| Crystal | Space group | System | Functional | Remark | Result |
|---|---|---|---|---|---|
| Bi2FeAlO6 | P4/mmm | - | r2SCAN | - | cell volume per atom 11 Å³/atom |
| ZnSnS | P21/m | - | PBEsol | without LO-TO splitting | highest-frequency Γ mode without LO–TO splitting 265 cm⁻¹ |
| HfTiCoIn | P4mm | - | PBEsol | - | cell parameter a 2.966 angstrom; c-axis lattice parameter 7.623 angstrom; density 9.911 g/cm3; mean nearest-neighbour (NN) spacing 2.673 angstrom |
| LiNbIrAl | F-43m | - | vdW-DF-C09 | - | aggregate compressional wave velocity VP 5.866 km s⁻¹; polycrystalline transverse sound velocity 3.298 km s⁻¹; Debye temperature from elastic constants 448.8 K |
| C4H6I2N2Zn | Cmcm | at 2 GPa | HSE06+D3(BJ) | - | calculated min. direct gap 4.853 eV |
| Y3SiN | Pm-3m | - | SevenNet-l3i5 (machine-learned potential) | - | cell volume per atom 21 Å³/atom |
| Pb3MgSnSe5 | R3m | - | r2SCAN | - | cell parameter a 4.242 angstrom; c-axis lattice parameter 52.52 angstrom; density 7.056 g/cm3; mean nearest-neighbour (NN) spacing 2.978 angstrom |
| ScPbIO6 | P312 | - | MS-B86bl | - | median energy of optical transitions 7.310 eV |
| Rb2Si2Se5 | C2/c | biaxially strained by -2.4% in the (001) plane | GW (G₀W₀@PBEsol) | - | calculated min. direct gap 3.840 eV |
| CH7P7O4 | Pc | - | r²SCAN+D3(BJ) | doubtful | hole effective mass mh* harmonically averaged over directions 1.505 m_0 |
| Ba2AuNiSb2 | P-6m2 | - | rev-vdW-DF2 | - | density of states within about 0.2 eV of the Fermi energy 0.648 states/eV per atom |
| TiMnCo4 | F-43m | biaxially strained by +1.5% in the (001) plane | r2SCAN | doubtful | magnetization M 1.5 μB per atom |
| matlockite-type gadolinium oxychloride | - | uniaxial strain ∥ [001]: +3% | HSE06 | - | largest on-site spin moment 6.847 μB |
| RbAuF6 | R-3m | - | rSCAN | - | hole effective mass mh* harmonically averaged over directions 4.365 m_0 |
| Pd5AuAgIn5 | Cm | biaxially strained by -0.5% in the (100) plane | r2SCAN | - | cell parameter a 9.679 angstrom; b 5.616 angstrom; c-axis lattice parameter 9.025 angstrom; density 9.552 g/cm3; mean nearest-neighbour (NN) spacing 2.749 angstrom; smallest first-neighbour distance of palladium 2.719 angstrom |
| Co5AlCu | I4mm | same cell size and shape as Co5NiCu | PBEsol | - | mean nearest-neighbour (NN) spacing 2.425 angstrom; mean distance between the aluminum site and the 12 closest atoms 2.472 angstrom |